DFT results

compound  case  method  remark  result
Al(C2H5)Cl adsorbed on Al-terminated θ-CuAl2(001)  -  rev-vdW-DF2  -  shortest bond from adsorbate Al to surface Al 2.61 Å; shortest bond from adsorbate Cl to surface Al 2.39 Å; Al-C bond length within the adsorbate 1.98 Å; C-H bond length within the adsorbate 1.10 Å; C-C bond length within the adsorbate 1.54 Å; Al-Cl bond length within the adsorbate 2.33 Å
Al/Sc-terminated Al<sub>3</sub>Sc(111) with adsorbed AlH<sub>2</sub>Br  -  rev-vdW-DF2  some starts fell apart, so it may be short-lived  shortest bond from adsorbate Al to surface Al 2.64 Å; shortest bond from adsorbate Al to surface Sc 3.10 Å; shortest bond from adsorbate Br to surface Sc 2.76 Å; shortest bond from adsorbate H to surface Al 1.81 Å; Al-Br bond length within the adsorbate 2.43 Å; longest Al-H bond length within the adsorbate 1.73 Å
Al(Me-amd)Cl adsorbed on Al-terminated RuAl(100)  Me-amd: N,N'-dimethylacetamidinate  rev-vdW-DF2  -  shortest bond from adsorbate Al to surface Al 2.54 Å; shortest bond from adsorbate N to surface Al 2.03 Å; shortest bond from adsorbate C to surface Al 2.04 Å; Al-N bond length within the adsorbate 1.95 Å; longest C-N bond length within the adsorbate 1.56 Å; Al-C bond length within the adsorbate 2.49 Å